DFT results

According to HISS, a near-interface N dangling bond back-bonded to two Si for Si3N4 on polar GaN faces (3.3 Å into the amorphous Si3N4 from interface 2, the N face, (000-1), of GaN against Si3N4, total charge 0, reaction: N-H → bare N + H on a nearby anion) (remark: one path at one site in one model; not checked against measurements) has an energy of the transition state relative to the neutral passivated site alone of 2.17 eV and an energy of the final state relative to the neutral passivated site alone of 1.64 eV.
At the RPBE level, an unsaturated As bond with As, Ga and In back-bonds, one each, near the interface of Al2O3 on As-terminated In0.5Ga0.5As(001) (1.4 Å into the In0.5Ga0.5As from interface 2, the lower As-terminated (001) face of In0.5Ga0.5As against Al2O3, total charge 0, reaction: As-H → bare As + H in a nearby bond) (remark: one path at one site in one model; the bonds that change differ from those named; not checked against measurements) shows an energy of the transition state relative to the neutral passivated site alone of 0.71 eV and an energy of the final state relative to the neutral passivated site alone of -0.51 eV.